* (110)-oriented Al2BiP surface (I-42d, #122): r2SCAN+rVV10 ionization energy 5.13 eV
* (20-1)-oriented calcium metavanadate surface (C2/m, #12): r2SCAN ionization energy 8.54 eV
* (11-20)-oriented CdMgSTe surface (R3m, #160): r2SCAN+rVV10 ionization energy 5.44 eV
* (11-20)-oriented dicalcium silicate surface (P-3m1, #164): r2SCAN ionization energy 3.90 eV
* (101)-oriented CdI6In4 surface (P4/mnc, #128): r2SCAN ionization energy 5.62 eV
* ZnAlPSe (R3m), (11-20) surface: r2SCAN ionization energy 5.98 eV
* (010)-oriented vanadium monoxide surface (Pmmn, #59): r2SCAN+U ionization energy 2.13 eV
* (0001)-oriented platinum disulfide surface (R-3m, #166): r2SCAN+rVV10 ionization energy 6.23 eV
* (010)-oriented AgGaSSe surface (Cc, #9): r2SCAN ionization energy 6.00 eV
* (121)-oriented AuK3Te surface (Pnma, #62): r2SCAN ionization energy 3.54 eV
* (100)-oriented strontium pyroniobate surface (P-1, #2): r2SCAN ionization energy 6.39 eV
* (10-11)-oriented lead metagermanate surface (R-3, #148): r2SCAN ionization energy 6.03 eV
* (010)-oriented B3GeO7Rb surface (Pna2_1, #33): r2SCAN ionization energy 6.31 eV
* (010)-oriented LaMoO4 surface (C2/c, #15): r2SCAN ionization energy 3.87 eV
* (11-23)-oriented Ba2O16Zr7 surface (R-3, #148): r2SCAN ionization energy 6.24 eV
* Cs2Cd2S3 (C2/m), (001) surface: r2SCAN+rVV10 ionization energy 3.30 eV
* (110)-oriented AlBaNdO4 surface (I4mm, #107): r2SCAN (remark: 4f levels left out) ionization energy 5.09 eV
* (110)-oriented zinc silicate-II surface: r2SCAN+rVV10 ionization energy 7.74 eV
* (0001)-oriented O8S2ScTl surface (P-3m1, #164): r2SCAN+rVV10 ionization energy 7.02 eV
* (01-12)-oriented HgMgO2 surface (R-3m, #166): r2SCAN ionization energy 6.55 eV
* (010)-oriented AuCuS surface (Cmcm, #63): r2SCAN ionization energy 5.29 eV
* (111)-oriented AuLaO3 surface (C2/m, #12): r2SCAN ionization energy 5.76 eV
* (010)-oriented Mg2S4SeZn3 surface (Cm, #8): r2SCAN+rVV10 ionization energy 6.34 eV
* (11-20)-oriented AlPSZn surface (R3m, #160): r2SCAN ionization energy 5.84 eV